Calculated properties

| Compound | Space group | System | Theory | Remark | log10 of the equilibrium association constant K = [XY]/([X][Y]) in dilute solution at 100 °C (pair and free-solute concentrations per host atom) | log10 of the equilibrium association constant K = [XY]/([X][Y]) in dilute solution at 400 °C (pair and free-solute concentrations per host atom) |
|---|---|---|---|---|---|---|
| Mo | Im-3m | Mn-N pair (Mn on Mo's site and interstitial N), 108-site supercell | RPBE on rescaled r2SCAN geometries | not checked against measurements; the functionals find different magnetic states; the interaction reaches far, so further shells and periodic images may matter; only an order of magnitude, with no vibrational entropy | 10.8 | 6.1 |